Computed values

ZnHg3SnTe5 [R3m, No. 160] | PET-OMAD-S (machine-learned potential) (remark: without LO-TO splitting) | top zone-centre optical mode: 172 cm-1
GaGeO3 [P-31m], -1.2% uniaxial strain along [11-20] | DFT (PBEsol) (remark: without LO-TO splitting) | top zone-centre optical mode: 771 cm-1
ordered Ba0.2Ca0.8Te [C2/m, No. 12], -3% biaxial strain in the (001) plane | DFT (PBEsol) (remark: without LO-TO splitting) | top zone-centre optical mode: 210 cm-1
AgSbSe [C2/m, No. 12] | r2SCAN meta-GGA (remark: without LO-TO splitting) | top zone-centre optical mode: 188 cm-1
IrRh2Co [I-4m2, No. 119] | DFT (PBEsol) (remark: without LO-TO splitting) | top zone-centre optical mode: 244 cm-1
rutile-type calcium bromide [P42/mnm, No. 136] | r2SCAN meta-GGA (remark: without LO-TO splitting) | top zone-centre optical mode: 209 cm-1
AgSbF6 (silver hexafluoroantimonate) [R-3, No. 148] | DFT (PBEsol) (remark: without LO-TO splitting) | top zone-centre optical mode: 593 cm-1
GaInSr [P3m1, No. 156] | DFT (PBEsol) (remark: without LO-TO splitting) | top zone-centre optical mode: 191 cm-1
AlB2-type vanadium diboride [P6/mmm, No. 191], +1.5% uniaxial strain along [0001] | r2SCAN meta-GGA (remark: without LO-TO splitting) | top zone-centre optical mode: 944 cm-1
FeCo4Al3 [P4/mmm], on the lattice of FeCo4Ga3 | MACE-MPA-0 (machine-learned potential) (remark: without LO-TO splitting) | top zone-centre optical mode: 345 cm-1
Nb3IrPd2 [P4/mmm] | PET-OMat-S (machine-learned potential) (remark: without LO-TO splitting) | top zone-centre optical mode: 224 cm-1
VGe2 (vanadium digermanide) [I4/mmm, No. 139] | PET-OMAD-S (machine-learned potential) (remark: without LO-TO splitting) | top zone-centre optical mode: 242 cm-1
AgHf5 [P4/mmm, No. 123] | DFT (PBEsol) (remark: without LO-TO splitting) | top zone-centre optical mode: 148 cm-1
Au3La3SbP2H3 [R3, No. 146], on the lattice of La3Au3SbAs2H3 | DFT (PBEsol) (remark: without LO-TO splitting) | top zone-centre optical mode: 1187 cm-1
NiAg2Sn2 [P-6m2], on the lattice of NiCu2Sn2 | PET-OMat-S (machine-learned potential) (remark: without LO-TO splitting) | top zone-centre optical mode: 288 cm-1
SnCdAu2Te4 [I-42m, No. 121] | r2SCAN meta-GGA (remark: without LO-TO splitting) | top zone-centre optical mode: 174 cm-1